First-principles data

formula & space group & functional & calculated E$_{g}$ [eV] \\
\hline
Ga1 Hg2 Na1 Te4 & I$\bar{4}$2m & HSE06+D3 & 1.01 \\